Calculated properties

| Formula | Symmetry | Functional | Average distance from the N site to its 6 nearest neighbors [Å] |
|---|---|---|---|
| monoclinic ordered Hf2.5Zr0.5N | C2, no. 5 | DFT (r2SCAN) | 2.236 |